| Crystal | Space group | System | observed | Method | Remark | Result |
|---|---|---|---|---|---|---|
| Al₃Y₂Si₂ | C2/m | (100) facet, 19.8 Å thick film | - | r2SCAN | - | surface formation energy 1.31 J/m^2 |
| Cu₂Ag₂Co₃ | R3m | - | - | MACE-MPA-0 (machine-learned potential) | - | frequency of the lowest Γ-point optical mode (negative values denote imaginary frequencies) 41.96 cm⁻¹ |
| Al₃RhSc₂YSi₂ | Amm2 | - | - | r²SCAN+D3(BJ)+SOC | - | near-Fermi-level density of states (DOS, window half-width ≈ 0.4 eV) 0.317 states/eV per atom |
| GaCuZr | P6̄m2 | (112̄0) facet, 10.4 Å thick film | - | HISS | - | near-Fermi-level density of states (DOS, window half-width ≈ 0.2 eV) 0.365 states/eV per atom |
| Pt2Si | P31m | Zn substituting for Pt (4-fold site), 1 in 18 | - | PBEsol | - | energy of substitution 1.02 eV |
| ordered Ga₀.₆Al₀.₄As | I4̄m2 | (100) facet, 6.0 Å thick film | - | PBEsol | - | ionisation energy 5.14 eV |
| MoCoNi2 | Cmcm | (001) surface, 4.1 Å film | - | PBEsol | - | workfunction 5.24 eV |
| In₅ZnLa₆ | Cmmm | (100) facet, 8.2 Å thick film | - | SOGGA | - | workfunction 3.34 eV |
| Ni₆Pt₅V | Immm | - | - | HSE06 | doubtful: it includes the strain energy of another functional's geometry | ΔHf -0.11 eV/atom |
| ScRh6As4 | P-6m2 | Si substituting for As (9-fold site), 1 in 12 | - | PET-OMat-S (machine-learned potential) | - | energy of substitution -1.27 eV |
| Ag2ZnF5 | Cmcm | (010) surface, 10.8 Å film | - | SOGGA | - | workfunction 7.07 eV |
| Sn₄Ir₄Ti₄Li₃Na | P4̄3m | - | - | r2SCAN | - | cell volume per atom 15.8 Å³/atom |
| Co₃Ti | - | film with its surfaces parallel to the (0001) planes, roughly 8 angstroms thick | - | PBEsol+SOC | - | workfunction 4.90 eV |
| Hf3ZrN4 | P-6m2 | neutral Hf vacancy (site 2 of 2), 32-atom cell | - | r2SCAN | - | avg. 1NN radial relaxation around the defect (+ outward, − inward) 0.103 Å; maximum host-atom displacement Δr_max 0.103 Å |
| AlAg₂ | C2/c | - | AlAg2 (Mg type (hP2), P63/mmc): density = 8.12 g/cm³ | r2SCAN | - | lattice parameter along the a axis 8.473 Å; b lattice parameter 5.016 Å; c lattice constant 5.472 Å; calculated density 8.163 g/cm³; average nearest-neighbour interatomic distance 2.792 Å; lattice parameter β (conventional cell) 121.9 ° |
| MoYN₃ | C2/c | (001) facet, 5.8 Å thick film | - | PBEsol | - | ionisation energy 5.29 eV |